1. CaAuSb (P6$_{3}$/mmc), (10-13) surface plane: r2SCAN+rVV10 E$_{surf}$ 0.8 J m⁻²
2. Mn2Fe (I4/mmm), (101) surface: r2SCAN E$_{surf}$ 2.0 J m⁻²